monoclinic Rb<sub>2</sub>Na<sub>2</sub>Pb<sub>4</sub>SbAs<sub>3</sub> (space group #8) was studied in r2SCAN meta-GGA, where its calculated smallest direct gap equals 0.784 eV.
Within PET-OMat-S (machine-learned potential), rhombohedral Mo<sub>2</sub>SnB (space group #160) (remark: without LO-TO splitting) is found to have a top optical phonon of 624 cm⁻¹.
Within HSE06 hybrid DFT, orthorhombic Ti<sub>4</sub>MoGeSi<sub>2</sub> (space group #44) is found to have an energy of formation of -0.46 eV per atom.
Within PET-OMat-S (machine-learned potential), cubic Co<sub>2</sub>LiSi (space group #225) (lattice fixed to that of Co<sub>2</sub>FeSi) is found to have a shear modulus (Hill average) of 88.94 GPa, a Young's modulus (Hill average) of 212.6 GPa, an elastic constant C11 of 222.8 GPa, an elastic constant C12 of 63.03 GPa, an elastic constant C44 of 95.53 GPa and a Poisson's ratio (Hill average) of 0.195.